Calculated properties

LAK on r2SCAN geometries run on low-density amorphous InGaZnO₄ (5.53 g/cm³), Zn atom (bonded to 5 O; 2.22 Å from the defect) at an O vacancy holding one H (charge +1; as H on metal; the missing O was bonded to 3 Ga and 1 Zn; nearest metals Ga at 2.1 Å, Zn at 2.2 Å, Ga at 2.4 Å, Ga at 2.5 Å and Ga at 3.1 Å) (remark: such values missed their lab check; a learned potential made the glass; the structure isn't a minimum in HSE06) finished: ⁶⁷Zn quadrupolar coupling constant C_Q = 24.7 MHz
r²SCAN run on amorphous In-Ga-Zn oxide (In:Ga:Zn = 2:1:2), Zn atom (bonded to 4 O at 1.92 to 2.02 Å), defect-free, quenched sample 1 (remark: such values missed their lab check; a learned potential made the glass) finished: ⁶⁷Zn quadrupolar coupling constant C_Q = 21.9 MHz, asymmetry parameter η of the electric field gradient tensor = 0.15